Calculated properties

* NbPt3S6Se2 (space group P2/m), at 8 GPa: LDA (remark: doubtful) N(E) within ~0.4 eV of E_F 0.370 states/eV per atom